{"compound": "cubic platinum dialuminide", "space_group": "Fm-3m", "system": "O_i, most stable site, O next to 2 Al and 1 Pt, O taken from H2O with release of H2", "method": "RPBE on rescaled r²SCAN geometries", "remark": "not checked against measurements; a lower, broken-up form of the interstitial isn't counted", "solution energy (without zero-point energy) [eV]": 1.11, "solution energy (with zero-point energy from r2SCAN) [eV]": 0.89}
{"compound": "cubic tantalum carbide", "space_group": "Fm-3m", "system": "Cl at a vacancy trap on the C sublattice, Cl next to 6 Ta and 12 C, including the vacancy's formation, Cl taken from HCl with release of H2, removed C referred to the pure element", "method": "RPBE on rescaled r²SCAN geometries", "remark": "not checked against measurements", "solution energy (without zero-point energy) [eV]": 4.56, "solution energy (with zero-point energy from r2SCAN) [eV]": 4.57}